| crystal | symmetry | theory | remark | formation energy [eV/atom] |
|---|---|---|---|---|
| Sn3Ge4Si3 | Cm | optB88-vdW | doubtful: it includes the strain energy of another functional's geometry | 0.09 |